Task: estimate the TM result for hexagonal FeCo₇ [P6̄m2].
Answer: electronic density of states near the Fermi level (within about 0.4 eV) 0.947 states/eV per atom, spin polarization around the Fermi energy -62.35 % and maximum atom-resolved spin moment 2.491 μB

Q: What does HSE06 give for a Nb-for-Ti substitution (Nb_Ti) (14-fold site) in hexagonal Ti₂Sn [P6₃/mmc] (site fraction 1/24)?
A: The electronic density of states near the Fermi level (within about 0.4 eV) is 0.514 states/eV per atom.

Task: estimate the PBEsol result for the (001) facet of orthorhombic Sr₃AgIn [Cmcm] (film thickness 5.6 Å).
Answer: work function Φ 2.76 eV

Task: estimate the BEEF-vdW result for a neutral Ge monovacancy (V_Ge) in orthorhombic Si₄C₃Ge [Pmc2₁] (32-atom simulation cell, with respect to the elemental phases).
Answer: ΔE_f 2.66 eV

Q: What does r2SCAN give for a Ba-for-K substitution (Ba_K) in orthorhombic CsKCdPb [Ama2] (x_Ba = 12.5%)?
A: The lattice parameter a is 6.707 Å, the b-axis length is 8.986 Å, the cell length c is 11.54 Å, the mean dopant–neighbour distance over the 15 closest atoms is 4.269 Å and the change in average atomic volume is -0.718 %.

Task: estimate the PET-MAD-S 1.6 (machine-learned potential) result for a neutral Y monovacancy (V_Y) in cubic YIn₃N₄ [Pm3̄m] (32-atom simulation cell, with respect to the elemental phases).
Answer: ΔE_f 10.30 eV

Task: estimate the PBEsol result for In2Ir2O7 [Fd-3m].
Answer: K_0 204 GPa

Q: What does r²SCAN-L give for a Pt-for-Al substitution (Pt_Al) in B2 nickel monoaluminide (site fraction 1/16)?
A: The electronic density of states near the Fermi level (within about 0.4 eV) is 0.456 states/eV per atom.

Task: estimate the MS0 result for the (100) facet of orthorhombic copper(II) cyanamide [Cmcm] (film thickness 7.4 Å).
Answer: electronic density of states near the Fermi level (within about 0.4 eV) 0.383 states/eV per atom

Task: estimate the HSEsol result for monoclinic zirconium disilicide [C2/c].
Answer: electronic density of states near the Fermi level (within about 0.4 eV) 0.217 states/eV per atom

Task: estimate the rVV10 result for a sheet of Mg2MnCl6 [C2/m] (1 layer).
Answer: cleaving energy 0.23 J m⁻²

Task: estimate the PBEsol+DMFT result for a Sn-for-Al substitution (Sn_Al) in cubic CoNiCuAl [F4̄3m] (site fraction 1/8).
Answer: maximum PM-phase persistent d-shell moment 0.334 μB and largest equal-time local magnetic moment of any d shell 1.404 μB

Task: estimate the r²SCAN+SOC result for tetragonal ScPd₂In₇ [I4/mmm].
Answer: calculated band gap 0.00 eV

Task: estimate the PBEsol+DMFT result for monoclinic CaRhSn₂ [P2₁/m].
Answer: maximum PM-phase persistent d-shell moment 0.046 μB, largest equal-time local magnetic moment of any d shell 1.096 μB and quasi-particle mass in units of the bare band mass 1.034

Q: What does r²SCAN+D3(BJ)-ATM give for the (110) surface of BaAuO2 [C2/m] (8.8 Å film) (remark: doubtful: it includes the strain energy of another functional's geometry)?
A: The γ_surf is 1.37 J m⁻².

Task: estimate the PBEsol result for the (010) facet of monoclinic Ca₂ZrSnS₆ [P2₁/c] (film thickness 14.0 Å).
Answer: mean nearest-neighbor separation 2.528 Å, geometric slab thickness excluding atomic radii 12.92 Å and closest atom–atom distance 2.362 Å

Task: estimate the PBEsol result for FeNi5As [P4/mmm].
Answer: electronic density of states near the Fermi level (within about 0.4 eV) 0.689 states/eV per atom, spin polarization around the Fermi energy -36.73 %, maximum atom-resolved spin moment 2.994 μB, magneto-crystalline anisotropy energy per atom (positive values indicate an easy axis) -0.015 meV per atom, MAE per unit volume (positive for easy-axis anisotropy) -0.205 MJ/m³ and m_L (most magnetic element) 0.054 μB

Q: What does r2SCAN give for monoclinic CaPb₂SnTe₂S₂ [P2/m] (remark: doubtful: the cell's symmetry or starting geometry may have kept it from a lower structure)?
A: The formation energy per atom is -0.83 eV/atom.

Task: estimate the AM05 result for a Ti-for-La substitution (Ti_La) in rhombohedral Ba₂LaRuO₆ [R3̄] (site fraction 1/4) (remark: not the ground state).
Answer: total spin moment per cell 11 μB and maximum atom-resolved spin moment 1.854 μB

Q: What does HSE06 give for rhombohedral LaInSe₂ [R3̄m]?
A: The calculated band gap is 1.66 eV.

Task: estimate the HSE06 result for monoclinic Y₄Co₃NiSn₂ [Cm] (remark: doubtful: it includes the strain energy of another functional's geometry).
Answer: formation energy per atom -0.54 eV/atom

Task: estimate the PET-OMat-S (machine-learned potential) result for a Si-for-As substitution (Si_As) in trigonal BaSbAs [P3m1] (site fraction 1/9).
Answer: ΔE_sub 0.68 eV

Q: What does r²SCAN+rVV10 give for Fe3InSnPb [Amm2]?
A: The magnetic moment per atom is 1.19 Bohr magnetons per atom.

Q: What does PBEsol give for the (100) facet of tetragonal CaPtAuAl₂ [P4/nmm] (film thickness 8.6 Å)?
A: The work function Φ is 3.92 eV.